Computed values

With hybrid DFT (HSE06), we obtain for Pt on Hf's site in HfZrO4 in Pc (polar orthorhombic phase, Hf and Zr in alternate (001) planes, charge -3, spin 1/2, about C1 symmetry, nucleus: Zr with 7 O at 2.02 to 2.33 Å and 1 Pt at 2.77 Å, 2.77 Å from the atom with the most spin) (remark: hardly checked against measurements for such a metal; this charge is never the stable one; the isotropic part is numerically unsure by about 3 MHz; the isotropic part lacks core polarization) a ⁹¹Zr isotropic hyperfine coupling constant of 2.81 MHz. With r²SCAN on HSE06 geometries, we obtain for a defect pair of Zr-site Ta and Zr-site Ge in monoclinic ZrO2 (charge 0, spin 1/2, about C1 symmetry, nucleus: Zr with 7 O at 2.05 to 2.28 Å, 3.65 Å from the atom with the most spin) (remark: hardly checked against measurements for such a metal; this charge is never the stable one; the isotropic part is numerically unsure by about 3 MHz; the isotropic part lacks core polarization; in a test radical the isotropic part was over 25% off the all-electron value) a ⁹¹Zr isotropic hyperfine coupling constant of -6.01 MHz. Calculations on Si-site Al in zircon-type ZrSiO4 (charge 0, spin 1/2, about Cs symmetry, nucleus: Zr with 8 O at 2.10 to 2.36 Å, 2.36 Å from the atom with the most spin) with r²SCAN on HSE06 geometries (remark: a lower, rearranged state exists; the isotropic part is numerically unsure by about 3 MHz; the isotropic part lacks core polarization; in a test radical the isotropic part was over 25% off the all-electron value) yield a ⁹¹Zr isotropic hyperfine coupling constant of 5.45 MHz. With DD-PBE0 on HSE06 geometries, we obtain for a defect pair of Y-site Zr and O-site F in cubic Y2O3 (charge -1, spin 1/2, on the Y site with 6 O at a mean 2.28 Å, about C1 symmetry, nucleus: Zr with 5 O at 2.07 to 2.44 Å, part of the defect, 3.94 Å from the atom with the most spin) (remark: hardly checked against measurements for such a metal; the isotropic part is numerically unsure by about 3 MHz; the isotropic part lacks core polarization) a ⁹¹Zr isotropic hyperfine coupling constant of -0.48 MHz.